Calculated properties

Within r2SCAN on r2SCAN+rVV10 geometries, the reaction Si-N + NH3 → Si-NH2 + H-N of one molecule with one Si-N bond in amorphous SiOCN with 11% H (modelled as Si40O40N18C10H14) (at one 1.77 Å bond picked as typical, with the attacked Si bonded to 1 O, 2 N and 1 C, and the leaving N to 3 Si at angles of 107° and 122° to the bond) (remark: the same calculation in r2SCAN+rVV10 missed its lab check on reaction energies; the glass is a bond-switching model; other bonds change too) is found to have a ΔE_r with respect to the isolated gas molecule and the empty glass host (exothermic if < 0) of 1.69 eV.